RuPdSi₄(11-20) slab (R-3m), t_film = 6.1 Å
functional: DFT (PBE)
surface energy σ: 1.15 J m-2

TiIrSi₂(010) slab (Pmc2₁), t_film = 9.3 Å
functional: DFT (PBE)
remark: doubtful: it includes the strain energy of another functional's geometry
surface energy σ: 1.60 J m-2

distrontium copper trioxide (Sr₂CuO₃) (Immm), (010) surface, t_film = 5.9 Å
functional: PET-OMat-S (machine-learned potential)
surface energy σ: 1.01 J m-2

CuIn4 (Ccce), (110) surface, 10.9 Å film
functional: r2SCAN meta-GGA
remark: doubtful: it includes the strain energy of another functional's geometry
surface energy σ: 0.59 J m-2

α-plumbic oxide(100) slab (Pbcn), t_film = 7.6 Å
functional: MACE-MPA-0 (machine-learned potential)
surface energy σ: 0.84 J m-2

Hf₂ZrC₃(10-10) slab (P-3m1), t_film = 5.7 Å
functional: DFT (PBE)
surface energy σ: 3.76 J m-2

InGaBAs₃(11-20) slab (P3m1), t_film = 3.9 Å
functional: DFT-LDA
remark: doubtful: it includes the strain energy of another functional's geometry
surface energy σ: 0.45 J m-2

WMoN2 (Imm2), (100) surface, 5.7 Å film
functional: PET-OMAD-S (machine-learned potential)
surface energy σ: 1.91 J m-2

Pd₃P(010) slab (Pnma), t_film = 7.4 Å
functional: DFT (PBEsol)
surface energy σ: 1.49 J m-2

ordered Hf₀.₅Zr₀.₅O₂(010) slab (Cmmm), t_film = 13.8 Å
functional: WC
remark: doubtful: it includes the strain energy of another functional's geometry
surface energy σ: 1.06 J m-2

GaAl4P5 (R3m), (11-20) surface, 7.8 Å film
functional: PBE+D3(BJ)
remark: doubtful: it includes the strain energy of another functional's geometry
surface energy σ: 1.11 J m-2

nickel disilicide (NiSi₂) (Fm-3m), (111) surface, t_film = 15.6 Å
functional: PET-MAD-S 1.6 (machine-learned potential)
surface energy σ: 1.27 J m-2

TaNb (Cmmm), (010) surface, 13.9 Å film
functional: DFT (PBEsol)
surface energy σ: 2.46 J m-2

Ce₂ZrO₆(10-10) slab (P-3m1), t_film = 6.5 Å
functional: PET-OMat-S (machine-learned potential)
surface energy σ: 1.12 J m-2

hcp Fe (P63/mmc), (0001) surface, 3.8 Å film
functional: LDA (VWN)
remark: doubtful: it includes the strain energy of another functional's geometry
surface energy σ: 3.39 J m-2
lab value: Fe (phase not stated): mean surface energy = 2.08 J/m² (at the melting point)

ZrCoBi (F-43m), (110) surface, 11.0 Å film
functional: SCAN
remark: doubtful: it includes the strain energy of another functional's geometry
surface energy σ: 1.69 J m-2

Sr₂H₃I(11-20) slab (P-3m1), t_film = 6.4 Å
functional: DFT (PBE)
surface energy σ: 0.40 J m-2

AgAl(11-20) slab (R-3m), t_film = 8.7 Å
functional: r2SCAN meta-GGA
remark: doubtful: it includes the strain energy of another functional's geometry
surface energy σ: 0.94 J m-2

Fe₂CoMn(110) slab (P4/mmm), t_film = 7.8 Å
functional: DFT (PBEsol)
surface energy σ: 2.96 J m-2

chalcopyrite silver selenogallate(110) slab (I-42d), t_film = 8.6 Å
functional: PET-MAD-S 1.6 (machine-learned potential)
surface energy σ: 0.35 J m-2

molybdenum monophosphide (MoP) (P6₃/mmc), (11-20) surface, t_film = 8.0 Å
functional: r2SCAN meta-GGA
remark: doubtful: it includes the strain energy of another functional's geometry
surface energy σ: 2.29 J m-2

ZrGeTe4 (Cmc21), (110) surface, 7.7 Å film
functional: r2SCAN meta-GGA
remark: doubtful: it includes the strain energy of another functional's geometry
surface energy σ: 0.57 J m-2

NbBSi₂(11-20) slab (R3m), t_film = 6.2 Å
functional: DFT (PBE)
remark: doubtful: it includes the strain energy of another functional's geometry
surface energy σ: 1.21 J m-2

AuAl(100) slab (P2₁/m), t_film = 19.1 Å
functional: MACE-MPA-0 (machine-learned potential)
remark: doubtful
surface energy σ: 1.00 J m-2